Computed values

* orthorhombic LiInS2: r²SCAN shifted to the HSE06 gap na(589 nm) 2.25, refractive index nb at 589 nm 2.25, refractive index along the c axis at 589 nm 2.26 [experimental value: refractive index = 2.1115 (single crystal, at 1600 nm, least principal value, as-grown), refractive index = 2.0609 (at 10600 nm, greatest principal value)]
* VNi5Ga4 [P4/mmm]: r2SCAN closest Ni–Ga contact distance 2.47 Å, closest V–Ni contact distance 2.55 Å
* Ba4Nb3O10 [I4/mmm]: r2SCAN mean Bader atomic volume of barium 22.4 Å³, mean Bader atomic volume of niobium 10.0 Å³, mean Bader atomic volume of oxygen 13.1 Å³
* KNa2AsBr6 [R3]: r²SCAN+rVV10 closest As–Br contact distance 2.63 Å, closest Na–Br contact distance 2.89 Å, closest K–Br contact distance 3.15 Å
* FrTiSe2 [C2/c]: r²SCAN+rVV10 avg. Bader charge (Fr) 0.82 e, avg. Bader charge (Ti) 1.51 e, avg. Bader charge (Se) -1.17 e
* NaPb2YBr8 [P2/m]: r²SCAN+rVV10 6s orbital population per Pb atom (occupied states) 2.0, occupied Pb 6s band center relative to the valence band maximum -6.37 eV, 6p orbital population per Pb atom (occupied states) 1.3, 4d orbital population per Y atom (occupied states) 1.6, 4p orbital population per Br atom (occupied states) 5.4, occupied Br 4p band center relative to the valence band maximum -1.64 eV
* PbSeO3 [P21/c]: r2SCAN ΔE_hull 0.0 meV atom⁻¹, cohesive energy Ec 3.89 eV atom⁻¹, ρ_calc 6.91 g/cm³, energy of formation including the spin-orbit interaction -1.046 eV atom⁻¹ [experimental value: PbSeO3 (molybdomenite, monoclinic, P21/m): density = 7.07 g/cm³ (directly measured density); PbSeO3 (monoclinic, P21/m): formation enthalpy = -537.6 kJ/mol (298 K)]
* CaLa2Ag2 [P4/mbm]: r2SCAN (remark: elastically unstable) ρ_calc 5.85 g/cm³
* L12 PdPt3: r2SCAN logarithmic derivative of the magnetic moment with respect to volume 5.32, bulk modulus B 246 GPa
* SrIr3Ga4 [P4/mmm]: r2SCAN CIELAB lightness 80, a* 1, b* 1, C* value in CIELAB color space 1
* Li4CuAt5 [R3m]: r²SCAN+rVV10 mean Bader atomic volume of lithium 4.2 Å³, mean Bader atomic volume of copper 19.1 Å³, mean Bader atomic volume of astatine 60.3 Å³
* SrCa2Ag9 [R-3m]: r2SCAN Vzz(Sr) 4.70 ×10²¹ V/m², η of the EFG at Sr 0.00, magnitude of CQ(Sr) 34.7 MHz, highest nuclear quadrupole resonance frequency of strontium 5.78 MHz, Vzz(Ca) 0.07 ×10²¹ V/m², η of the EFG at Ca 0.00
* Zr3TeI7 [P3m1]: r²SCAN+rVV10 CBM effective mass 4.10 m_e
* CuInGeSe4 [I-4]: r²SCAN+rVV10 shifted to the HSE06 gap ordinary-ray index of refraction at a wavelength of 589 nm 3.24, refractive index along the c axis at 589 nm 3.37
* RbHg(HF2)F4 [P-1]: r2SCAN 2p orbital population per F atom (occupied states) 5.6, occupied F 2p band center relative to the valence band maximum -1.88 eV
* LiSmP4O12 [C2/c]: r2SCAN mean Bader atomic volume of lithium 3.1 Å³, mean Bader atomic volume of samarium 15.0 Å³, mean Bader atomic volume of phosphorus 2.8 Å³, mean Bader atomic volume of oxygen 16.1 Å³